Computed values

Q: What does r2SCAN+rVV10 give for the reaction Si-CH3 + HCl → Si-Cl + CH4 of one molecule with one Si-CH3 bond in hydrogenated amorphous silicon carbonitride (SiCN:H) with 39% H (modelled as Si36N22C28H54) (at one 1.87 Å bond picked as typical, with the attacked Si bonded to 4 C, and the leaving C to 3 H and 1 Si at angles of 111°, 111° and 112° to the bond, in the product) (remark: the glass is a bond-switching model)?
A: The QTAIM charge of the attacked Si center is 2.82 e and the Bader charge of the chlorine from the molecule is -0.79 e.

Task: estimate the r2SCAN+rVV10 result for the reaction Si-H + HBr → Si-Br + H2 of one molecule with one Si-H bond in a-SiN:H ([H] = 20 at.%, cell composition Si44N62H26) (at one 1.48 Å bond picked for a low product, with the attacked Si bonded to 1 H and 3 N, and the leaving H to 1 Si, in the product) (remark: the glass is a bond-switching model).
Answer: QTAIM charge of the attacked Si center 2.96 e and Bader charge of the bromine from the molecule -0.71 e

Task: estimate the r2SCAN+rVV10 result for the reaction Si-O + NH3 → Si-NH2 + H-O of one molecule with one Si-O bond in B- and P-doped silica glass with B:P:Si = 3:2:14 (simulated as Si28B6P4O75) (at one 1.65 Å bond picked for a low product, with the attacked Si bonded to 4 O, and the leaving O to 1 P and 1 Si at an angle of 137° to the bond, at the transition state) (remark: the glass is a bond-switching model).
Answer: QTAIM charge of the attacked Si center 3.24 e, net atomic charge of the leaving O from Bader analysis -1.52 e, Bader charge of the nitrogen from the molecule -1.53 e and transferred-H Bader charge 0.55 e

Task: estimate the r2SCAN+rVV10 result for the reaction Si-O + H2O → Si-OH + H-O of one molecule with one Si-O bond in porous methylated silica glass (SiCOH) containing two CH3 groups per three Si (modeled by Si27C18O45H54) (at one 1.61 Å bond picked for a low transition state, with the attacked Si bonded to 4 O, and the leaving O to 2 Si at an angle of 148° to the bond, with the molecule beside it, before it reacts) (remark: the glass is a bond-switching model).
Answer: QTAIM charge of the attacked Si center 3.27 e, net atomic charge of the leaving O from Bader analysis -1.64 e, Bader charge of the oxygen from the molecule -1.25 e and transferred-H Bader charge 0.62 e

Task: estimate the r2SCAN+rVV10 result for the reaction Si-Si + HCl → Si-Cl + H-Si of one molecule with one Si-Si bond in non-crystalline SiC hydrogenated to 42 at.% H (cell formula Si40C44H60) (at one 2.49 Å bond picked for a low product, with the attacked Si bonded to 1 H, 2 C and 1 Si, and the leaving Si to 3 C and 1 Si at angles of 98°, 107° and 135° to the bond, before the molecule comes) (remark: the glass is a bond-switching model).
Answer: QTAIM charge of the attacked Si center 2.13 e and net atomic charge of the leaving Si from Bader analysis 1.84 e

Q: What does r2SCAN+rVV10 give for the reaction Si-O + H2 → Si-H + H-O of one molecule with one Si-O bond in amorphous organosilica (SiCOH) with a quarter of its siloxane linkages replaced by Si-CH2-Si (represented by Si32C16O48H32) (at one 1.62 Å bond picked for a low product, with the attacked Si bonded to 4 O, and the leaving O to 2 Si at an angle of 162° to the bond, with the molecule beside it, before it reacts) (remark: the glass is a bond-switching model)?
A: The QTAIM charge of the attacked Si center is 3.28 e, the net atomic charge of the leaving O from Bader analysis is -1.64 e, the Bader charge of the molecule's attacking hydrogen is 0.02 e and the transferred-H Bader charge is -0.02 e.

Task: estimate the r2SCAN+rVV10 result for the reaction Si-O + HF → Si-F + H-O of one molecule with one Si-O bond in non-crystalline SiOₓ of composition x = 1.75 (Si40O70 cell) (at one 1.65 Å bond picked for a low transition state, with the attacked Si bonded to 3 O and 1 Si, and the leaving O to 2 Si at an angle of 135° to the bond, in the product) (remark: the glass is a bond-switching model).
Answer: QTAIM charge of the attacked Si center 2.31 e, net atomic charge of the leaving O from Bader analysis -1.48 e, Bader charge of the fluorine from the molecule -0.86 e and transferred-H Bader charge 0.68 e

Q: What does r2SCAN+rVV10 give for the reaction Si-O + HBr → Si-Br + H-O of one molecule with one Si-O bond in P-doped amorphous SiO2 (PSG) with eight Si atoms for every P atom (simulation cell Si32P4O74) (at one 1.61 Å bond picked as typical, with the attacked Si bonded to 4 O, and the leaving O to 2 Si at an angle of 162° to the bond, with the molecule beside it, before it reacts) (remark: the glass is a bond-switching model)?
A: The QTAIM charge of the attacked Si center is 3.28 e, the net atomic charge of the leaving O from Bader analysis is -1.64 e, the Bader charge of the bromine from the molecule is -0.22 e and the transferred-H Bader charge is 0.23 e.

Task: estimate the r2SCAN+rVV10 result for the reaction Si-Si + H2O → Si-OH + H-Si of one molecule with one Si-Si bond in Si52N56H16 supercell representing Si-rich amorphous SiN:H with 13 at% H (at one 2.37 Å bond picked for a low product, with the attacked Si bonded to 3 N and 1 Si, and the leaving Si to 3 N and 1 Si at angles of 98°, 98° and 117° to the bond, in the product) (remark: the glass is a bond-switching model).
Answer: QTAIM charge of the attacked Si center 3.11 e, net atomic charge of the leaving Si from Bader analysis 2.96 e, Bader charge of the oxygen from the molecule -1.46 e and transferred-H Bader charge -0.66 e

Task: estimate the r2SCAN+rVV10 result for the reaction Si-C + NH3 → Si-NH2 + H-C of one molecule with one Si-C bond in a-SiCN:H (21 at.% H, Si46N32C26H28) (at one 1.88 Å bond picked as typical, with the attacked Si bonded to 2 N and 2 C, and the leaving C to 1 H and 3 Si at angles of 109°, 114° and 116° to the bond, at the transition state) (remark: the glass is a bond-switching model).
Answer: QTAIM charge of the attacked Si center 3.00 e, net atomic charge of the leaving C from Bader analysis -1.77 e, Bader charge of the nitrogen from the molecule -1.52 e and transferred-H Bader charge 0.38 e

Task: estimate the r2SCAN+rVV10 result for the reaction Si-N + H2O → Si-OH + H-N of one molecule with one Si-N bond in amorphous SiBCN with 8% H (modelled as Si28B24N54C8H10) (at one 1.81 Å bond picked for a low product, with the attacked Si bonded to 4 N, and the leaving N to 2 B and 1 Si at angles of 98° and 110° to the bond, in the product) (remark: the glass is a bond-switching model; the molecule splits at another bond first).
Answer: QTAIM charge of the attacked Si center 3.12 e, net atomic charge of the leaving N from Bader analysis -1.93 e, Bader charge of the oxygen from the molecule -1.45 e and transferred-H Bader charge 0.42 e

Task: estimate the r2SCAN+rVV10 result for the reaction Si-O + HF → Si-F + H-O of one molecule with one Si-O bond in amorphous SiO2 with one OH group to six Si (modelled as Si36O75H6) (at one 1.61 Å bond picked for a low transition state, with the attacked Si bonded to 4 O, and the leaving O to 2 Si at an angle of 130° to the bond, in the product) (remark: the glass is a bond-switching model; the attacked bond doesn't fully break).
Answer: QTAIM charge of the attacked Si center 3.28 e, net atomic charge of the leaving O from Bader analysis -1.51 e, Bader charge of the fluorine from the molecule -0.85 e and transferred-H Bader charge 0.68 e

Task: estimate the r2SCAN+rVV10 result for the reaction Si-O + H2 → Si-H + H-O of one molecule with one Si-O bond in amorphous-phase HfSiO4 (at one 1.6 Å bond picked for a low product, with the attacked Si bonded to 4 O, and the leaving O to 2 Si at an angle of 130° to the bond, before the molecule comes) (remark: a learned potential made the glass).
Answer: QTAIM charge of the attacked Si center 3.25 e and net atomic charge of the leaving O from Bader analysis -1.63 e

Task: estimate the r2SCAN+rVV10 result for the reaction Si-O + HF → Si-F + H-O of one molecule with one Si-O bond in Si30C10O55H30 model of organosilicate glass (SiCOH) with a methyl-to-silicon ratio of 1:3 (at one 1.64 Å bond picked for a low transition state, with the attacked Si bonded to 3 O and 1 C, and the leaving O to 2 Si at an angle of 124° to the bond, in the product) (remark: the glass is a bond-switching model).
Answer: QTAIM charge of the attacked Si center 3.15 e, net atomic charge of the leaving O from Bader analysis -1.47 e, Bader charge of the fluorine from the molecule -0.86 e and transferred-H Bader charge 0.66 e

Task: estimate the r2SCAN+rVV10 result for the reaction Si-O + H2O → Si-OH + H-O of one molecule with one Si-O bond in amorphous Si2N2O (at one 1.64 Å bond picked as typical, with the attacked Si bonded to 1 O and 3 N, and the leaving O to 2 Si at an angle of 128° to the bond, in the product) (remark: a learned potential made the glass; other bonds change too; the attacked bond doesn't fully break).
Answer: QTAIM charge of the attacked Si center 3.14 e, net atomic charge of the leaving O from Bader analysis -1.52 e, Bader charge of the oxygen from the molecule -1.54 e and transferred-H Bader charge 0.65 e

Task: estimate the r2SCAN+rVV10 result for the reaction Si-F + HCl → Si-Cl + HF of one molecule with one Si-F bond in fluorinated silica glass (SiOF) at 7 at.% F (simulated as Si36F8O68) (at one 1.57 Å bond picked as typical, with the attacked Si bonded to 1 F and 3 O, and the leaving F to 1 Si, in the product) (remark: the glass is a bond-switching model).
Answer: QTAIM charge of the attacked Si center 3.20 e and Bader charge of the chlorine from the molecule -0.74 e

Q: What does r2SCAN+rVV10 give for the reaction Si-N + H2O → Si-OH + H-N of one molecule with one Si-N bond in amorphous SiOCN with 11% H (modelled as Si40O40N18C10H14) (at one 1.73 Å bond picked as typical, with the attacked Si bonded to 2 O, 1 N and 1 C, and the leaving N to 3 Si at angles of 116° and 118° to the bond, before the molecule comes) (remark: the glass is a bond-switching model)?
A: The QTAIM charge of the attacked Si center is 3.09 e and the net atomic charge of the leaving N from Bader analysis is -2.32 e.

Task: estimate the r2SCAN+rVV10 result for the reaction Si-O + CH3OH → Si-OCH3 + H-O of one molecule with one Si-O bond in amorphous-phase SiO2 (at one 1.63 Å bond picked as typical, with the attacked Si bonded to 4 O, and the leaving O to 2 Si at an angle of 126° to the bond, at the transition state) (remark: a learned potential made the glass; the highest of 2 saddles).
Answer: QTAIM charge of the attacked Si center 3.26 e, net atomic charge of the leaving O from Bader analysis -1.55 e, Bader charge of the oxygen from the molecule -1.34 e and transferred-H Bader charge 0.67 e

Q: What does r2SCAN+rVV10 give for the reaction Si-O + HF → Si-F + H-O of one molecule with one Si-O bond in amorphous-phase Al2SiO5 (at one 1.63 Å bond picked as typical, with the attacked Si bonded to 4 O, and the leaving O to 2 Si at an angle of 170° to the bond, with the molecule beside it, before it reacts) (remark: a learned potential made the glass; other bonds change too)?
A: The QTAIM charge of the attacked Si center is 3.25 e, the net atomic charge of the leaving O from Bader analysis is -1.61 e, the Bader charge of the fluorine from the molecule is -0.83 e and the transferred-H Bader charge is 0.73 e.

Task: estimate the r2SCAN+rVV10 result for the reaction Si-Si + HF → Si-F + H-Si of one molecule with one Si-Si bond in hydrogenated a-Si containing 10 atomic percent hydrogen (represented by H12Si108) (at one 2.36 Å bond picked as typical, with the attacked Si bonded to 4 Si, and the leaving Si to 4 Si at angles of 88°, 102° and 111° to the bond, at the transition state) (remark: a learned potential made the glass; the highest of 2 saddles).
Answer: QTAIM charge of the attacked Si center 0.14 e, net atomic charge of the leaving Si from Bader analysis -0.06 e, Bader charge of the fluorine from the molecule -0.75 e and transferred-H Bader charge -0.01 e

Task: estimate the r2SCAN+rVV10 result for the reaction Si-O + HCl → Si-Cl + H-O of one molecule with one Si-O bond in OSG (SiCOH) with one methyl group per Si atom (modeled as Si22C22O33H66) (at one 1.63 Å bond picked as typical, with the attacked Si bonded to 3 O and 1 C, and the leaving O to 2 Si at an angle of 133° to the bond, at the transition state) (remark: the glass is a bond-switching model).
Answer: QTAIM charge of the attacked Si center 3.05 e, net atomic charge of the leaving O from Bader analysis -1.53 e, Bader charge of the chlorine from the molecule -0.73 e and transferred-H Bader charge 0.66 e

Q: What does r2SCAN+rVV10 give for the reaction Si-C + HF → Si-F + H-C of one molecule with one Si-C bond in SiCO glass without hydrogen (carbon content 9 at.%, represented by Si42C10O64) (at one 1.89 Å bond picked as typical, with the attacked Si bonded to 2 O and 2 C, and the leaving C to 4 Si at angles of 84°, 103° and 112° to the bond, at the transition state) (remark: the glass is a bond-switching model)?
A: The QTAIM charge of the attacked Si center is 3.05 e, the net atomic charge of the leaving C from Bader analysis is -2.48 e, the Bader charge of the fluorine from the molecule is -0.79 e and the transferred-H Bader charge is 0.42 e.

Task: estimate the r2SCAN+rVV10 result for the reaction Si-O + H2O → Si-OH + H-O of one molecule with one Si-O bond in amorphous-phase Na2Si2O5 (at one 1.63 Å bond picked as typical, with the attacked Si bonded to 4 O, and the leaving O to 2 Si and 1 Na at angles of 117° and 122° to the bond, in the product) (remark: a learned potential made the glass; other bonds change too).
Answer: QTAIM charge of the attacked Si center 3.28 e, net atomic charge of the leaving O from Bader analysis -1.56 e, Bader charge of the oxygen from the molecule -1.42 e and transferred-H Bader charge 0.68 e